Computed values

r²SCAN run on tetragonal HfPd₂Zn₃ (P4mm) finished: colour CIELAB (L*) = 79, colour CIELAB (a*) = -1, colour CIELAB (b*) = 11, colour CIELAB (C*) = 11
r2SCAN+rVV10 run on cubic Fr₂CuAsCl₆ (Fm-3m) finished: energy of formation = -1.44 eV/atom
r2SCAN+rVV10 run on tetragonal RbK₂VSe₄ (I-42m) finished: nearest neighbours (V–Se) = 2.29 Å, nearest neighbours (K–Se) = 3.20 Å, nearest neighbours (Rb–Se) = 3.34 Å
r²SCAN run on YHfCu10 (Pmmm) finished: nearest neighbours (Cu–Cu) = 2.40 Å, nearest neighbours (Hf–Cu) = 2.76 Å, nearest neighbours (Y–Cu) = 2.86 Å
r²SCAN run on tetragonal Zr₂MnNi₉ (P4/mmm) finished: states at the Fermi level per eV per atom of its element (Zr 4d) = 0.22, states at the Fermi level per eV per atom of its element (Mn 3d) = 0.25, states at the Fermi level per eV per atom of its element (Ni 3d) = 0.37
r2SCAN+rVV10 run on tetragonal BaAgTe₂S₄ (I-42m) finished: field gradient Vzz (Te) = -70.4 ×10²¹ V/m², field gradient's asymmetry (Te) = 0.00, field gradient Vzz (S) = 16.4 ×10²¹ V/m², field gradient's asymmetry (S) = 0.43, quadrupole coupling size (S) = 27.6 MHz, highest NQR line (S) = 14.2 MHz
r²SCAN run on monoclinic Sr₈RhPt₂ (C2/m) finished: energy of formation = -0.45 eV/atom
r²SCAN run on YCr2C2 (Fddd) finished: mean interband ε2 from 800 to 2500 nm = 33